Calculated properties

Compound & Case & Method & Remark & Minimum Al–Al bond length [Å] & Largest bonded Al–Al distance [Å] & d(Al–Si_ads) [Å] \\
\hline
clean Al(111) & surface Al atom (bonded to 8 Al, and to Si of the adsorbate; 0.1 Å above the adsorbate-free surface's top heavy atom; one of 2 alike) beside the adsorbed product of the step SiH2Cl* → SiH2* + Cl* (earlier: SiH2Cl2 dissociates at its bond to Cl), coverage = 0.91/nm2 & r²SCAN+rVV10 & the product may have lower forms & 2.71 & 2.96 & 2.47 \\